| Formula | Space group | System | Functional | Remark | Result |
|---|---|---|---|---|---|
| triclinic C6H2B2Br2Se4 | No. 2 | with the lattice vectors of C6H2B2Cl2Se4 | rev-vdW-DF2 | doubtful | hole mass (harmonic mean over directions) 2.672 m_e |
| rhombohedral Ag8SF6 | No. 148 | - | HSE | - | computed band gap 1.1 eV |
| As2S2Se | Pnnm | - | HSE | doubtful: it includes the strain energy of another functional's geometry | energy of formation 0.1 eV per atom |
| orthorhombic YSc2Pb4 | No. 71 | - | PET-OMat-S (machine-learned potential) | doubtful: it relaxed to a cell whose proportions differ from the given one's by over 8%; without LO-TO splitting | top optical phonon 203 cm⁻¹ |
| AgLiWO4 | C2 | I-4 order | PET-OMAD-S (machine-learned potential) | - | volume 16 Å³ per atom |
| monoclinic Zr4FeNiAs2 | No. 6 | - | MACE-MPA-0 (machine-learned potential) | without LO-TO splitting | top optical phonon 216 cm⁻¹ |
| tetragonal Ba2AgCuTe2F2 | No. 115 | - | LDA | - | mean electron mass 0.26 electron masses |
| cubic In3S4 | No. 227 | +2% (001) biaxial strain, out-of-plane dimension fixed | GGA-PBEsol | - | computed band gap 0.0 eV |